* orthorhombic GeSe, In at the Ge position: r²SCAN+rVV10 with HSE06 band edges (remark: a further charge may be stable; this method missed its lab check) highest stable defect charge state 0.00 e, lower end of the stable charge-state range -1 e
* O2 Zr1 (space group P42/nmc), B at the O position: DFT-HSE06 highest stable defect charge state 5 e, lower end of the stable charge-state range -3 e
* diamond-cubic Ge (space group Fd-3m), interstitial Mo: DD-RSH-CAM (remark: a lower state may be missing; this method missed its lab check) highest stable defect charge state 1 e, lower end of the stable charge-state range 0.00 e
* In1 P1, Ta at the In position: DFT-HSE06 highest stable defect charge state 2 e, lower end of the stable charge-state range 0.00 e
* hexagonal BN, Pd at an interstitial site: DD-RSH-CAM (remark: a lower state may be missing; this method missed its lab check) highest stable defect charge state 2 e, lower end of the stable charge-state range -2 e
* 2H-MoSe2 (space group P63/mmc), Cl at the Se position: DFT-HSE06 (remark: this method missed its lab check) highest stable defect charge state 1 e
* alpha-Si3N4 (space group P31c), Y at the Si position, Wyckoff 6c, CN = 4 (N), d_avg = 1.74 Å: DD-RSH-CAM (remark: the carriers may be the host's own; a charge may not be stable; this method missed its lab check) highest stable defect charge state 3 e
* ferroelectric LiTaO3, Sn at the Ta position: DD-RSH-CAM (remark: the carriers may be the host's own; a charge may not be stable; this method missed its lab check) highest stable defect charge state 3 e
* tetragonal PbTiO3 (space group P4mm), Cr at the Ti position: r²SCAN with HSE06 band edges (remark: a charge may not be stable; a further charge may be stable; this method missed its lab check) highest stable defect charge state 2 e
* cuprite (Cu2O), Mo at the Cu position: DFT-HSE06 highest stable defect charge state 2 e, lower end of the stable charge-state range -1 e
* Al7BN8 (space group Cm), Mo on B's site, an ordered alloy: DD-RSH-CAM highest stable defect charge state 3 e
* Janus 2H MoSSe monolayer (no substrate) with substitutional F_Se: dielectric-dependent range-separated hybrid r²SCAN most positive thermodynamically stable charge 1 e, lowest accessible stable charge state q -1 e